First-principles data

crystal, system, functional, remark, result
sphalerite-type AlN with Dy occupying 4.17% of the cation sublattice, "fully relaxed, single Al46Dy2N48 SQS", r²SCAN+rVV10, -, average Bader charge per Al atom 2.49 e; average Bader charge per Dy atom 1.85 e; average Bader charge per N atom -2.46 e
wurtzite Al0.67Sc0.33N with Hf on 2.08% of the cation sites and C on 2.08% of the anion sites, "stress-free, one quasi-random Al31Sc16HfCN47 cell", r²SCAN+rVV10, -, average Bader charge per Al atom 2.49 e; average Bader charge per Sc atom 1.88 e; average Bader charge per Hf atom 2.29 e; average Bader charge per N atom -2.27 e; average Bader charge per C atom -3.01 e
"magnesium and molybdenum co-doped AlN, hexagonal BN-like polymorph with planarity enforced, 12.5% and 4.17% of cation sites respectively", "fully relaxed, single Al40Mg6Mo2N48 SQS", r²SCAN+rVV10, -, average Bader charge per Al atom 2.52 e; average Bader charge per Mg atom 1.71 e; average Bader charge per Mo atom 2.29 e; average Bader charge per N atom -2.41 e
antipolar orthorhombic (Pbca) ZrO2 with Al on 6.25% of the cation sites and compensating vacancies on 1.56% of the O sites, "clamped to the polar phase's (111) plane at +1% biaxial strain, in its own lowest orientation, one quasi-random Zr30Al2O63 cell", r²SCAN+rVV10, -, average Bader charge per Al atom 2.59 e; average Bader charge per Zr atom 2.69 e; average Bader charge per O atom -1.36 e
"polar HfO2 (Pca2_1, No. 29) with 12.5% Al occupancy of the cation positions, the dopants grouped on adjoining sites and 3.12% of the O positions left empty to compensate", fully relaxed Hf28Al4O62 supercell, r²SCAN+rVV10, -, average Bader charge per Al atom 2.58 e; average Bader charge per Hf atom 2.73 e; average Bader charge per O atom -1.40 e
wurtzite AlN co-doped with Zn (16.7% of cation sites) and Hf (16.7% of cation sites), "(0001) growth plane, +3% biaxial strain, disorder represented by a single quasi-random Al32Zn8Hf8N48 supercell", r²SCAN+rVV10, -, average Bader charge per Al atom 2.49 e; average Bader charge per Zn atom 1.09 e; average Bader charge per Hf atom 2.35 e; average Bader charge per N atom -2.24 e
"lithium and vanadium co-doped AlN, hexagonal BN-like polymorph with planarity enforced, 16.7% and 16.7% of cation sites respectively", "fully relaxed, single Al32Li8V8N48 SQS", r²SCAN+rVV10, an electronic state is unsure, average Bader charge per Al atom 2.52 e; average Bader charge per Li atom 0.87 e; average Bader charge per V atom 1.98 e; average Bader charge per N atom -2.16 e
wurtzite AlN co-doped with Ca (8.33% of cation sites) and Hf (8.33% of cation sites), "(0001) growth plane, -2% biaxial strain, disorder represented by a single quasi-random Al40Ca4Hf4N48 supercell", r²SCAN+rVV10, -, average Bader charge per Al atom 2.50 e; average Bader charge per Ca atom 1.42 e; average Bader charge per Hf atom 2.32 e; average Bader charge per N atom -2.39 e
"P21/c ZrO2 with 12.5% Al on the cation sublattice, 3.12% compensating vacancies on the O sublattice and sequential dopant filling of adjacent (010) cation planes (indexed in the polar cell)", fully relaxed Zr28Al4O62 supercell, r²SCAN+rVV10, the monoclinic phase is strongly distorted, average Bader charge per Al atom 2.59 e; average Bader charge per Zr atom 2.68 e; average Bader charge per O atom -1.38 e
a random fcc Al0.917Mg0.083 alloy, -, r2SCAN, -, average net Bader charge of Al -0.14 e; average net Bader charge of Mg 1.54 e
rock salt-type Al0.83Sc0.17N:Ga (16.7% of cations), "fully relaxed, single Al32Sc8Ga8N48 SQS", r²SCAN+rVV10, -, average Bader charge per Al atom 2.53 e; average Bader charge per Sc atom 1.90 e; average Bader charge per Ga atom 1.75 e; average Bader charge per N atom -2.30 e
"layered hexagonal (held flat) AlN with B on 25% of the cation sites, with the dopants confined to every second basal plane", "stress-free, Al36B12N48 cell", r²SCAN+rVV10, -, average Bader charge per Al atom 2.52 e; average Bader charge per B atom 2.26 e; average Bader charge per N atom -2.45 e
"Pca2_1 ZrO2:(Al,Gd) with 3.12% Al and 3.12% Gd on the cation sublattice and 1.56% charge-compensating V_O on the O sublattice", "fully relaxed, single Zr30AlGdO63 SQS", r²SCAN+rVV10, -, average Bader charge per Al atom 2.58 e; average Bader charge per Zr atom 2.69 e; average Bader charge per Gd atom 2.21 e; average Bader charge per O atom -1.36 e
wurtzite AlN co-doped with Ga (12.5% of cation sites) and Lu (12.5% of cation sites), "fully relaxed, single Al36Ga6Lu6N48 SQS", r²SCAN+rVV10, -, average Bader charge per Al atom 2.49 e; average Bader charge per Lu atom 1.92 e; average Bader charge per Ga atom 1.64 e; average Bader charge per N atom -2.32 e
wurtzite Al0.75Sc0.25N co-doped with Zn (4.17% of cation sites) and Zr (4.17% of cation sites), "fully relaxed, single Al32Sc12Zr2Zn2N48 SQS", r²SCAN+rVV10, -, average Bader charge per Al atom 2.49 e; average Bader charge per Zr atom 2.28 e; average Bader charge per Sc atom 1.89 e; average Bader charge per Zn atom 1.08 e; average Bader charge per N atom -2.27 e